{"formula": "P on Si's site with added H near the interface of nitrided SiO2 on the polar faces of 4H-SiC", "case": "0.7 Å into the 4H-SiC from interface 1, the Si face, (0001), of 4H-SiC against nitrided SiO2", "xc": "r²SCAN", "remark": "one site in one model; this method missed its lab check", "Si-H bond length, charge state 0 [Å]": 1.478, "harmonic Si-H bond-stretching frequency, q = 0 [1/cm]": 2238, "Si-H stretch wavenumber with anharmonic correction, charge 0 [1/cm]": 2171, "harmonic Si-D bond-stretching wavenumber, charge state q = 0 [1/cm]": 1611, "anharmonic Si-D stretching frequency, charge state 0 [1/cm]": 1576}
{"formula": "regular Si-Si bond with added H and OH near the interface of SiO2 on Si0.5Ge0.5(001) strained to Si", "case": "at a depth of 1.6 Å in the Si0.5Ge0.5 from interface 1", "xc": "r²SCAN", "remark": "one site in one model; its depth differs with its charge; this method missed its lab check", "Si-H bond length, charge state 0 [Å]": 1.487, "harmonic Si-H bond-stretching frequency, q = 0 [1/cm]": 2138, "Si-H stretch wavenumber with anharmonic correction, charge 0 [1/cm]": 2051, "harmonic Si-D bond-stretching wavenumber, charge state q = 0 [1/cm]": 1538, "anharmonic Si-D stretching frequency, charge state 0 [1/cm]": 1493}